First-principles data

r²SCAN+rVV10 gives the reaction AlMe3 → AlMe2* + Me* (dissociative adsorption) on bare rutile TiO2(110) (1.15 nm² cell) (remark: sensitive to the slab's thickness) a Bader charge of the reacting Ti atom at the transition state of 2.33 e, a Bader charge of the reacting O atom at the transition state of -1.40 e, a Bader charge of the reacting Al atom at the transition state of 2.44 e and a Bader charge of the reacting C atom at the transition state of -0.75 e.
r²SCAN+rVV10 + transition-state theory with a kT/h prefactor gives a Ge dangling bond (backed by three Ge) near the interface of SiO2 on Ge(001) (0.7 Å into the Ge from interface 1, total charge 0, reaction: Ge• + NH3 → Ge-NH2 + H) (remark: one path at one site in one model; the released atom ends up bonded, not free; the bonds that change differ from those named; the end differs between HSE06 and r2SCAN; not checked against measurements) a log10 of the zero-point-corrected reverse rate per second (at 125 °C) of 2.7 and a log10 of the zero-point-corrected reverse rate per second (at 400 °C) of 7.1.
HSE06 on r²SCAN geometries predicts that a Ga atom (bonded to 5 O; 3.85 Å from the defect) at interstitial H (charge -1; as a hydroxyl; nearest metals Ga at 2.6 Å, In at 2.7 Å, Ga at 2.8 Å, Ga at 3.1 Å and Ga at 3.2 Å) in amorphous indium gallium oxide with an atomic In:Ga ratio of 1:5 (remark: such values missed their lab check; a learned potential made the glass; metals trap two of the electrons, and in HSE06 such forms are almost never as stable as charge +1; includes a lasting rearrangement of the glass) has a quadrupole coupling C_Q of ⁷¹Ga of 14.5 MHz.
DD-PBE0 on HSE06 geometries predicts that the Al–Mo complex (Al_In–Mo_In) in c-In₂O₃ (net charge +2, electron spin 1/2, host In sites with 6 bonds to O averaging 2.18 Å and 6 averaging 2.19 Å, symmetry close to C1) has a net spin on all the Al atoms of 0.00 electrons, a net spin on all the In atoms of 0.03 electrons, a net spin on all the Mo atoms of 0.82 electrons and a net spin on all the O atoms of 0.15 electrons.
B2GP-PLYP-D3(BJ)//ωB97X-D3(BJ) predicts that the gas-phase ion-pair formation e⁻ + CoCp(chd) → Co(chd)⁺ + Cp⁻ + e⁻ (chd: 1,3-cyclohexadiene) (remark: not checked against measurements) has a thermochemical threshold energy at 0 K of 9.24 eV.
r²SCAN+rVV10 gives the reaction CH2* → CH* + H* (decomposition of an adsorbed fragment; the group's H moves to a surface Ge atom that is bonded to its site) bridging neighbouring atoms of two dimers in one row (Si and Si) on otherwise clean Si₀.₅Ge₀.₅(001)-(2×1) coherently strained to Si (−2.0% strain) (slab model with a 2.36 nm² lateral cell) (remark: not checked against measurements; a state with two lone dangling bonds may have a lower, spin-polarized form; may include a dimer's change of tilt; one random arrangement of the alloy; other bonds change too; the path was followed in a higher electronic state) a reaction energy of 0.93 eV.
r²SCAN predicts that the O–vacancy complex (Oᵢ–V_Al) in Al₂Pt in No. 225 (remark: a host atom left its site as it relaxed; only metastable, as the same atoms are lower as a pair; another form has nearly the same energy) has a relaxation volume (192-site supercell) of 1.8 Å³, a distance from the defect atom to the nearest Al atom of 1.80 Å, a distance from the O defect atom to the center of the vacant site of 1.32 Å and a Bader charge of the O defect atom of -1.51 e.
ωB97M-V/SMD//B3LYP-D4 with 12 explicit outer waters gives the formation of [WO₂(C₂HO₄)(C₂O₄)(H₂O)]⁻ from aqueous [WO₂(C₂HO₄)(C₂H₂O₄)(OH)(H₂O)] with release of H₂O and H⁺ (ligand, in any protonation state: oxalate) (remark: this method missed its lab check; the method's mean absolute error on like measurements is 1.6 log units; a species may have a lower form) a pKa at 25 °C of -6.1 and a standard Gibbs energy of reaction at 25 °C of -35.0 kJ/mol.
r²SCAN ΔSCF predicts that an O atom (neighbours Zn at 1.90 Å (which has 4 O), Zn at 1.97 Å (4 O), Zn at 2.01 Å (4 O), In at 2.07 Å (5 O); 2.3 Å from the defect) at an O vacancy (charge +2; the missing O was bonded to 2 In and 2 Zn; nearest metals In at 2.2 Å, Zn at 2.3 Å, Zn at 2.5 Å, In at 2.7 Å and Zn at 2.9 Å) in amorphous indium zinc oxide with an atomic In:Zn ratio of 1:1 (remark: not checked against measurements; a learned potential made the glass; includes a lasting rearrangement of the glass; without the cell's charged background, about 0.2 eV higher per unit of positive charge) has a core-level O 1s binding-energy shift (relative to its element's mean in the defect-free film) of 0.43 eV.
LAK on r²SCAN geometries gives an O atom (bonded to 1 In, 2 Ga and 1 Zn; 2.80 Å from the defect) at an O vacancy (charge 0; the missing O was bonded to 2 In, 1 Ga and 1 Zn; nearest metals Ga at 1.4 Å, In at 2.0 Å, In at 2.2 Å, Zn at 2.6 Å and Ga at 3.2 Å) in In-Ga-Zn oxide (amorphous, 3:1:1 metal atomic ratio) (remark: such values missed their lab check; a learned potential made the glass; it may ionize in a larger cell) a quadrupole coupling C_Q of ¹⁷O of -3.87 MHz.
HSE06-D3(BJ) gives the band of the bend of CH bonded to two C and Ru (the 4th highest in wavenumber of 4 such; 5 modes per cell) at the reacting site after the step N-H* + RuCp2 → N-Ru(C5H5)* + CpH on (0001)-oriented β-Si₃N₄ with 6.0 NH₂ and 6.0 NH surface species per nm² (computational cell 1.5 nm² in area) (remark: such values missed their lab check in r2SCAN+rVV10; the product may have lower forms) a harmonic wavenumber (intensity-weighted mean) of 873 cm-1.
r²SCAN gives the Ga–N complex (Ga_Al–Nᵢ) in w-AlN (minimum-energy configuration at every charge state) (remark: not checked against measurements) a relaxation volume (charge +1, Fermi level at the valence band top) of 13.6 Å³, a relaxation volume (charge +1, Fermi level at the conduction band bottom) of 20.3 Å³, a slope of the formation energy with tensile biaxial strain in the (001) plane (charge +1, Fermi level at the valence band top) of -164 meV/%, a slope of the formation energy with tensile strain under uniaxial stress along [100] (charge +1, Fermi level at the valence band top, minimum over orientations) of -79 meV/% and a slope of the formation energy with tensile strain under uniaxial stress along [100] (charge +1, Fermi level at the valence band top, maximum over orientations) of -18 meV/%.
harmonic transition-state theory on rev-vdW-DF2 predicts that the reaction SiH₃CH₃* → SiH₂CH₃* + H* on Si-terminated tetragonal MoSi₂(112) precovered with 4.0 N(CH₃)₂ per nm² (slab area 1.24 × 10⁻¹⁴ cm² per cell) (remark: this method missed its lab check on clean surfaces' barriers; the barrier may be too high, as the path starts above the reactants' lowest state; the saddle has no imaginary mode on a rigid slab; the barrier may be too low, as DFT didn't follow the whole path) has a log10 of the forward rate constant in s⁻¹ (200 °C) of 0.3, a log10 of the forward rate constant in s⁻¹ (300 °C) of 2.1, a log10 of the forward rate constant in s⁻¹ (400 °C) of 3.4, a log10 of the backward rate constant in s⁻¹ (300 °C, per site at unit coverages) of 0.9 and a log10 of the reaction probability per collision from the gas (300 °C, if the layer doesn't block it) of -10.7.
r²SCAN predicts that interfacial O at coincident Cu(111)/Mo(110) (ground-state site, 1 solute atom / 1.11 nm², 10:8 surface-cell match, in-plane rotation 5.3°, strain in Mo 0.3% and -1.7%) (remark: an idealized interface, with no sites tried inside the Mo) has a shortest O-Cu distance from the solute of 2.02 Å, a shortest O-Mo distance from the solute of 2.02 Å, a Bader charge of the O solute of -1.22 e and a Voronoi volume of the O solute of 8.9 Å³.
binary-encounter-Bethe (BEB) theory on G0W0 levels//ωB97X-D3(BJ) predicts that gaseous ZrMeF (name: fluoro(methyl)zirconium) (remark: not checked against measurements; a ground state's spin is unsure) has an electron-impact ionization rate coefficient (Maxwellian electrons, kT = 2 eV) of 1.2e-15 m³/s, an electron-impact ionization rate coefficient (Maxwellian electrons, kT = 3 eV) of 5.8e-15 m³/s, an electron-impact ionization rate coefficient (Maxwellian electrons, kT = 5 eV) of 2.4e-14 m³/s and an electron-impact ionization rate coefficient (Maxwellian electrons, kT = 10 eV) of 9.3e-14 m³/s.
r²SCAN+rVV10 predicts that a single Ta adatom at a close-packed step of Nb(110) (remark: this method missed its lab check on barriers; the slab's magnetism may be an artefact) has a hopping barrier along the step's foot of 0.451 eV, a barrier for descending the step by a hop, from its upper edge of 1.820 eV and a barrier for descending the step by exchange, from its upper edge of 0.192 eV.
DD-r²SCAN gives the Be–Be complex (Be_Si–Be_Si) in 4H-CSi in No. 186 (minimum-energy configuration at every charge state) (remark: not checked against measurements) a lowest principal value of the elastic dipole (positive if it expands the crystal) (charge -1, Fermi level at the valence band top) of -5.2 eV, a middle principal value of the elastic dipole (positive if it expands the crystal) (charge -1, Fermi level at the valence band top) of -0.7 eV and a highest principal value of the elastic dipole (positive if it expands the crystal) (charge -1, Fermi level at the valence band top) of 6.2 eV.
r²SCAN ΔSCF on r²SCAN+rVV10 geometries gives an Al atom (in C4H10AlO3; bonded to 2 C, and to 2 O of the surface) of the adsorbed product of the step O-AlEt2* + O3 → O-AlEt(CH2CH2-OOOH)* (earlier: AlEt3 monomer binds at O-H and loses Et as C2H6) on hydroxylated α-cristobalite SiO₂(101) (single silanols, 4.9 OH/nm²) (coverage 0.61 × 10¹⁴ cm⁻²) (remark: not checked against measurements; the product may have lower forms) a core-level Al 2p3/2 binding-energy shift (relative to Al bonded to 3 C in gaseous AlEt3) of 0.15 eV, an initial-state part of the Al 2p3/2 shift (relative to Al bonded to 3 C in gaseous AlEt3) of 0.75 eV and a final-state (screening) part of the Al 2p3/2 shift (relative to Al bonded to 3 C in gaseous AlEt3) of -0.60 eV.
HSE06 on r²SCAN geometries gives an O atom (bonded to 3 Ga; 3.27 Å from the defect) at interstitial H (charge +1; as a hydroxyl; nearest metals Ga at 2.4 Å, Ga at 2.4 Å, In at 2.8 Å, In at 2.9 Å and Ga at 3.0 Å) in amorphous indium gallium oxide with an atomic In:Ga ratio of 1:1 (remark: such values missed their lab check; a learned potential made the glass; includes a lasting rearrangement of the glass) a quadrupole coupling C_Q of ¹⁷O of 4.15 MHz.
PBEsol ΔSCF on HSE06 geometries predicts that an O atom (bonded to 2 Si at 1.63 to 1.64 Å with an angle of 143°; 4.3 Å from the defect's centre; 0.6 Å into the amorphous SiO2 from the Si0.75Ge0.25/SiO2 interface at the channel's upper face) at a Si vacancy with added H (charge 0; spin moment 1 μB; 2.7 Å into the Si0.75Ge0.25 from the Si0.75Ge0.25/SiO2 interface at the channel's upper face) in a stack of HfO₂/SiO₂ bilayer on (001)-oriented Si₀.₇₅Ge₀.₂₅ epitaxially strained to the Si lattice (remark: atoms' shifts narrowly missed their lab check; one small model of the interface; the alloy is an ordered stand-in; the mean of any spin-split line) has a core-level O 1s binding-energy shift (relative to the same atom without the defect) of -0.03 eV.
PBEsol ΔSCF on HSE06 geometries predicts that an Al atom (bonded to 2 O at 1.77 to 1.94 Å, 1 C at 1.98 Å and 1 Al at 2.62 Å; 1.5 Å from the defect's centre; 1.2 Å into the amorphous Al2O3 from the interface at the C face (000-1) of 4H-SiC) at an O vacancy (charge 0; 1.8 Å into the amorphous Al2O3 from the interface at the C face (000-1) of 4H-SiC) in a stack of Al2O3 on 4H-SiC(0001) (remark: atoms' shifts narrowly missed their lab check; one small model of the interface; the frozen core made Al's shifts 12% off in test molecules) has a core-level Al 2p binding-energy shift (relative to the mean line inside the amorphous Al2O3 without the defect) of -1.24 eV, an initial-state part of the Al 2p shift (relative to the mean line inside the amorphous Al2O3 without the defect) of -0.35 eV and a final-state (screening) part of the Al 2p shift (relative to the mean line inside the amorphous Al2O3 without the defect) of -0.89 eV.
harmonic transition-state theory on r²SCAN+rVV10//rev-vdW-DF2 predicts that SiH₃Br* dissociation to SiH₂Br* and H* on C54-phase TiSi₂(131) with mixed Si/Ti termination (indexed with a < b < c) (remark: the same calculation in rev-vdW-DF2 missed its lab check on barriers; it probably has a faster way to split) has a log10 of the forward rate constant in s⁻¹ (200 °C) of 13.0, a log10 of the forward rate constant in s⁻¹ (300 °C) of 13.1, a log10 of the forward rate constant in s⁻¹ (400 °C) of 13.1, a log10 of the backward rate constant in s⁻¹ (300 °C, per site at unit coverages) of 10.4 and a log10 of the reaction probability per collision from the gas (300 °C) of 0.0.
PBEsol predicts that Mn at the Ir(111)/TiN(001) coincidence interface (1 solute per 1.02 nm², 16:11 surface unit cell match, twist angle 4.3°, TiN strain 3.6% and 0.3%) (remark: the same calculation in r2SCAN missed its lab check; an idealized interface, with no sites tried inside the TiN) has a Rice-Wang change in the work of separation per solute atom (negative if embrittling) (solute on the Ir fracture surface) of -0.27 eV.
HSE06 predicts that Ti incorporated on the La sublattice in hexagonal La₂O₃ (spin state with total moment 1 μB for defect charge 0 and 0 μB for defect charge -1, metastable form of the defect at charge -1) (remark: a lower electronic state was found; from an extrapolated curve; such values missed their lab check) has a relaxation energy (charge -1, from the geometry of charge 0) of 0.87 eV and a Huang Rhys factor (charge -1, from the geometry of charge 0) of 26.